Task: estimate the r²SCAN+rVV10 result for β-ZrNI.
Answer: hole mass (harmonic mean over directions) 0.676 m_e